DFT results

Compound	Symmetry	System	Functional	Remark	Result
CuTiO3	P-1	-	HSEsol	-	magnetic moment per atom 0.00 Bohr magnetons per atom
Mg5Si3	I4/mcm	-	DFT (PBEsol)	-	shear elastic modulus 22 GPa; elastic modulus 59 GPa
MgNbB4 (0001)	P6/mmm	-	DFT (r2SCAN)	-	work function φ 3.67 eV
AuSi2P3 (110)	Imm2	-	DFT (r2SCAN)	perhaps lowered by a distortion	E_surf 0.72 J m⁻²
InGaTeSe	R3m	-	HSE06+D3	-	theoretical bandgap energy 1.10 eV
Hg3CdBr8	R-3m	-	r2SCAN+rVV10	-	crystal density 6.27 g/cm3; energy relative to the most stable decomposition products 18 meV/atom; crystal binding energy relative to isolated atoms 1.93 eV per atom
BeB2O4	I-42d	-	DFT (r2SCAN)	-	shear elastic modulus 203 GPa; elastic modulus 494 GPa
ZrNbB2S	P3m1	spin-orbit: if heavy	phonons alone in r2SCAN, at 300 K	-	ρph(300 K) from r2SCAN with any SOC correction 19.30 micro-ohm cm; r2SCAN electron mean free path at 300 K, including any spin-orbit correction 6.5 nm
Al2Ge3As4	P-3m1	-	hybrid DFT (HSE06)	-	crystal density 4.52 g/cm3; energy relative to the most stable decomposition products 235 meV/atom
Ga4V2O9	P-3c1	-	Boltzmann equation in r2SCAN+U	without scattering by spins	ratio of κph along the most conductive direction to that along the least conductive (300 K, Boltzmann equation, r²SCAN+U) 1.63; minimum over directions of the lattice thermal conductivity κl at 300 K from Boltzmann transport using r2SCAN with a Hubbard U correction 4.78 W/m·K; r2SCAN+U direction-averaged lattice thermal conductivity κL at 300 K 5.78 W/m·K
LiPd2Ga	I4/mmm	-	DFT (r2SCAN)	-	minimum over directions of the r2SCAN phonon-limited resistivity ρ at 300 K 3.42 micro-ohm cm; resistivity anisotropy ρ_max/ρ_min (r2SCAN) 1.90; phonon contribution to the resistivity at 77 K (Ziman formula, r2SCAN meta-GGA) 0.86 micro-ohm cm; temperature coefficient of the phonon-limited resistivity at 300 K in r2SCAN 0.363 % per K; τ_Drude (300 K, r2SCAN) 19.7 fs; ħω_p (r²SCAN) 7.05 eV
Ta3B8	P6/mmm	spin-orbit: if heavy	the Boltzmann equation for a metal (on r2SCAN's electron-phonon coupling, with PBEsol's spin-orbit correction)	-	electron-phonon resistivity ρe-ph at T = 300 K 20.19 micro-ohm cm; lowest principal value of ρe-ph at 300 K from r2SCAN with any correction for spin-orbit interaction 14.05 micro-ohm cm; ρ_max/ρ_min over directions (r2SCAN, SOC-corrected where applicable) 1.84; r2SCAN electron mean free path at 300 K, including any spin-orbit correction 7.9 nm; electron Drude lifetime τD at T = 300 K from r2SCAN, with spin–orbit correction if any 11.8 fs; line resistivity at 8 nm linewidth and 300 K (square cross-section, r2SCAN with any spin-orbit coupling correction) 21.5 micro-ohm cm
NaAlGeO4	Pnma	-	hybrid DFT (HSE06)	-	V/N 9.4 Å3/atom
DyCu2Ge2	I4/mmm	-	DFT (r2SCAN)	-	r2SCAN resistivity of a square wire of width 8 nm at 300 K 36.2 micro-ohm cm
Cs5InPb8	R-3m	-	hybrid DFT (HSE06)	-	theoretical bandgap energy 0.74 eV
HgTaO3	I4_122	-	hybrid DFT (HSE06)	-	theoretical bandgap energy 4.39 eV
SiO2	P-42_1m	-	DFT (r2SCAN)	-	magnetic moment per atom 0.00 Bohr magnetons per atom
MgCdO2	R-3m	-	G0W0 with spin-orbit coupling	-	theoretical bandgap energy 3.41 eV
Na4SrSb2	R-3m	-	HSE06+D3	-	V/N 27.4 Å3/atom
KNbO2 (0001)	P6_3/mmc	-	DFT (r2SCAN)	may be polar	E_surf 1.99 J m⁻²
K2US4	I4/mmm	-	DFT (r2SCAN)	-	shear elastic modulus 14 GPa; elastic modulus 38 GPa
YInN2 (10-14)	R-3m	-	DFT (r2SCAN)	-	E_surf 1.02 J m⁻²
SrRh2B2	Fddd	-	DFT (r2SCAN)	-	shear elastic modulus 63 GPa; elastic modulus 166 GPa
Li8Cu3HgGe4 (110)	P-43m	-	r2SCAN+rVV10	-	E_surf 1.00 J m⁻²